Simulation summary

Q: What does GGA-PBEsol give for Cu4Al (P213) (+2% biaxial strain in the (110) plane)?
A: The E(ε) − E(0) is 6.333 meV atom⁻¹ and the average in-plane stress (tensile positive) is 4.121 GPa.

Q: What does TM give for Sc2OS2 (P4/nmm) (+3.6% biaxial strain in the (001) plane)?
A: The E(ε) − E(0) is 26.93 meV atom⁻¹ and the average in-plane stress (tensile positive) is 6.865 GPa.

Q: What does rev-vdW-DF2 give for Ge7Si (P-4m2) (+2% uniaxial strain parallel to [100])?
A: The E(ε) − E(0) is 2.518 meV atom⁻¹ and the σ (uniaxial, tension positive) is 1.909 GPa.

Q: What does CHGNet 0.3.0 (machine-learned potential) give for Ru7Ti2 (Fmmm) (+1.5% uniaxial strain parallel to [001])?
A: The E(ε) − E(0) is 1.595 meV atom⁻¹ and the σ (uniaxial, tension positive) is 2.292 GPa.

Task: estimate the PET-OMat-S (machine-learned potential) result for FeCo8 (I4/mmm) (+2% uniaxial strain along [100]).
Answer: E(ε) − E(0) 2.832 meV atom⁻¹ and σ (uniaxial, tension positive) 3.966 GPa

Q: What does MEAM (force field) give for FeMn (Cmmm) (+2.4% biaxial strain parallel to (010), zero out-of-plane strain)?
A: The E(ε) − E(0) is 12.75 meV atom⁻¹ and the average in-plane stress (tensile positive) is 6.606 GPa.

Task: estimate the r²SCAN result for Ta2Ba4O9 (P6_3/m) (uniaxial ε_[1-100] = +2.4%, ε⊥ = 0).
Answer: E(ε) − E(0) 3.902 meV atom⁻¹ and σ (uniaxial, tension positive) 3.241 GPa

Q: What does PET-OMAD-S (machine-learned potential) give for hafnium(IV) silicate (I4_1/amd) (+0.75% uniaxial strain parallel to [110])?
A: The E(ε) − E(0) is 0.315 meV atom⁻¹ and the σ (uniaxial, tension positive) is 1.242 GPa.

Task: estimate the CHGNet 0.3.0 (machine-learned potential) result for Rh2NpGe2 (I4/mmm) (+1.5% biaxial strain parallel to (110), zero out-of-plane strain).
Answer: E(ε) − E(0) 6.213 meV atom⁻¹ and average in-plane stress (tensile positive) 3.385 GPa

Q: What does SCAN+rVV10 give for zirconium pentatelluride (Cmcm) (uniaxial ε_[001] = +1.5%, ε⊥ = 0)?
A: The E(ε) − E(0) is 1.677 meV atom⁻¹ and the σ (uniaxial, tension positive) is 0.983 GPa.

Task: estimate the rev-vdW-DF2 result for orthorhombic molybdenum(VI) fluoride (uniaxial ε_[001] = +1.5%, ε⊥ = 0).
Answer: E(ε) − E(0) 0.117 meV atom⁻¹ and σ (uniaxial, tension positive) 0.260 GPa

Q: What does PET-OMat-S (machine-learned potential) give for UNa4O5 (I4/m) (uniaxial ε_[001] = +2.25%, ε⊥ = 0)?
A: The E(ε) − E(0) is 3.227 meV atom⁻¹ and the σ (uniaxial, tension positive) is 3.185 GPa.

Task: estimate the PET-OMat-S (machine-learned potential) result for CoV5 (Cmmm) (+1.5% biaxial strain parallel to (001), zero out-of-plane strain).
Answer: E(ε) − E(0) 7.132 meV atom⁻¹ and average in-plane stress (tensile positive) 5.734 GPa

Task: estimate the GGA-PBEsol result for MgSiO3 (P21/c) (+2% biaxial strain in the (100) plane).
Answer: E(ε) − E(0) 4.290 meV atom⁻¹ and average in-plane stress (tensile positive) 3.076 GPa

Task: estimate the PET-OMAD-S (machine-learned potential) result for Na6Cs3SbAs2O12 (I222) ([010]–[001] shear strain: +4.5%).
Answer: E(ε) − E(0) 1.659 meV atom⁻¹ and τ 0.693 GPa

Task: estimate the r²SCAN result for VAuF6 (R-3) (+3% uniaxial strain parallel to [0001]).
Answer: E(ε) − E(0) 0.297 meV atom⁻¹ and σ (uniaxial, tension positive) 0.410 GPa

Q: What does MACE-MPA-0 (machine-learned potential) give for FeLaMg2Ba (P4/mmm) (+2% biaxial strain parallel to (001), zero out-of-plane strain)?
A: The E(ε) − E(0) is 5.037 meV atom⁻¹ and the average in-plane stress (tensile positive) is 1.331 GPa.

Q: What does PET-MAD-S 1.6 (machine-learned potential) give for Cu2Ca3O5 (Immm) (under biaxial strain of -1% in the (010) plane)?
A: The E(ε) − E(0) is 1.736 meV atom⁻¹ and the average in-plane stress (tensile positive) is -2.381 GPa.

Task: estimate the PET-OMat-S (machine-learned potential) result for Zr6CrSb2 (P-62m) (-1.5% uniaxial strain along [1-100], other dimensions held).
Answer: E(ε) − E(0) 2.505 meV atom⁻¹ and σ (uniaxial, tension positive) -2.555 GPa

Q: What does PET-OMat-S (machine-learned potential) give for Ti3Pt2NiSi3 (P3m1) (-2% uniaxial strain along [11-20])?
A: The E(ε) − E(0) is 3.978 meV atom⁻¹ and the σ (uniaxial, tension positive) is -3.874 GPa.

Task: estimate the GGA-PBEsol result for indium monobismuthide (P-6m2) (-2% uniaxial strain parallel to [0001]) (remark: doubtful).
Answer: E(ε) − E(0) 0.993 meV atom⁻¹

Q: What does MACE-MPA-0 (machine-learned potential) give for Al4InAs4Sb (I-4m2) (under biaxial strain of +0.8% in the (001) plane)?
A: The E(ε) − E(0) is 0.740 meV atom⁻¹ and the average in-plane stress (tensile positive) is 0.571 GPa.

Task: estimate the rMS-RPBEl result for SnPb2S3 (Pmmn) (under biaxial strain of +1% in the (001) plane).
Answer: E(ε) − E(0) 1.868 meV atom⁻¹ and average in-plane stress (tensile positive) 1.169 GPa

Q: What does GGA-PBEsol give for YMnFeGe2 (I-4m2) (+1.5% biaxial strain in the (001) plane)?
A: The E(ε) − E(0) is 3.621 meV atom⁻¹ and the average in-plane stress (tensile positive) is 2.761 GPa.

Task: estimate the rVV10 result for C4Br4S3 (P-1) (under biaxial strain of -0.75% in the (010) plane).
Answer: E(ε) − E(0) 0.182 meV atom⁻¹ and average in-plane stress (tensile positive) -0.177 GPa

Q: What does r²SCAN give for PtBa2O2F2 (I4/mmm) (under biaxial strain of -2.4% in the (110) plane) (remark: doubtful)?
A: The E(ε) − E(0) is 10.28 meV atom⁻¹.

Task: estimate the r²SCAN result for wolframite-type ScTaO4 (P2/c) (-2.4% uniaxial strain along [010]).
Answer: E(ε) − E(0) 3.996 meV atom⁻¹ and σ (uniaxial, tension positive) -4.260 GPa

Q: What does r²SCAN give for molybdenum(III) sulfide (P2_1/m) (under biaxial strain of +2.25% in the (001) plane)?
A: The E(ε) − E(0) is 8.683 meV atom⁻¹ and the average in-plane stress (tensile positive) is 3.849 GPa.

Q: What does HSE give for CoPSe (P21/c) (+2.4% biaxial strain in the (100) plane) (remark: doubtful: two programs disagree under PBEsol)?
A: The E(ε) − E(0) is 17.75 meV atom⁻¹.

Task: estimate the GGA-PBEsol result for Pb7S5Se2 (C2/m) (+3% biaxial strain in the (001) plane, other dimensions held).
Answer: E(ε) − E(0) 18.50 meV atom⁻¹ and average in-plane stress (tensile positive) 3.490 GPa

Task: estimate the GGA-PBEsol result for cubic titanium disulphide ([001]–[110] shear strain: +3.38%).
Answer: E(ε) − E(0) 2.678 meV atom⁻¹ and τ 1.374 GPa

Task: estimate the r²SCAN result for Bi4SrBaO12 (C2/m) (under biaxial strain of -1.6% in the (001) plane).
Answer: E(ε) − E(0) 2.953 meV atom⁻¹ and average in-plane stress (tensile positive) -1.591 GPa